DFT results

CsCl-type SrO by WC (remark: doubtful: it includes the strain energy of another functional's geometry) → energy relative to the rock-salt phase 371.9 meV/atom